Simulation summary

With r2SCAN+D4, we obtain for dilithium telluride (11-22) [P63/mmc, no. 194] a surface energy γ of 0.23 J/m2.
Calculations on potassium metaborate (12-32) [R-3c, no. 167] with r²SCAN yield a surface energy γ of 0.43 J/m2.
With r²SCAN, we obtain for W3Al (3 3 1) [Fm-3m, no. 225] a surface energy γ of 2.83 J/m2.
With r²SCAN, we obtain for the (10-11) surface of C40 TiSi2 [P6222] a surface energy γ of 1.60 J/m2.